At the r²SCAN level, ZrWCO [R3m, #160] shows an average DOS within approximately ±0.4 eV of the Fermi level of 0.316 states/eV per atom.

At the GGA-PBE level, Ti₃MoSi₄ [Pmmm, #47] (-1.5% biaxial strain in the (010) plane, indexed on the ordered cell) shows an average DOS within approximately ±0.4 eV of the Fermi level of 0.602 states/eV per atom.